crystal & symmetry & system & functional & result \\
\hline
TaMoS4 & Amm2, #38 & - & r²SCAN+D3(BJ) & density of states within about 0.4 eV of the Fermi level 0.335 states/eV per atom \\
MnCoP6 & C2/m & neutral Co-on-Mn antisite, 32-atom cell & PBEsol & density of states within about 0.4 eV of the Fermi level 0.348 states/eV per atom; spin polarisation near the Fermi level -68.33 %; net spin moment of the cell 5.225 μB; largest spin moment on one atom 1.716 μB \\
Ta2Co & I4/mcm, #140 & - & SOGGA & density of states within about 0.4 eV of the Fermi level 0.927 states/eV per atom \\
Mn2Fe2PdNi & Amm2 & - & HSE12s & density of states within about 0.4 eV of the Fermi level 0.343 states/eV per atom; spin polarisation near the Fermi level -46.14 %; largest spin moment on one atom 4.000 μB \\